Computed values

DFT-PBEsol run on W2MoGeSi5 (space group Fmm2, No. 42) finished: electronic DOS in a window of about ±0.4 eV centered on the Fermi energy = 0.135 states/eV per atom
rev-vdW-DF2 run on HfZrN2 (space group P-1, No. 2) finished: electronic DOS in a window of about ±0.4 eV centered on the Fermi energy = 0.320 states/eV per atom
r2SCAN+rVV10 run on CuNi3Zn4 (space group I4/mmm, No. 139), Ag_Ni defect (next to 4 Ni and 8 Zn), doped with 16.7% silver and biaxially strained by +1.6% in the (001) plane finished: electronic DOS in a window of about ±0.4 eV centered on the Fermi energy = 0.391 states/eV per atom
PBE+D3(BJ) run on PtSTe (space group P-3m1, No. 164) finished: electronic DOS in a window of about ±0.4 eV centered on the Fermi energy = 0.421 states/eV per atom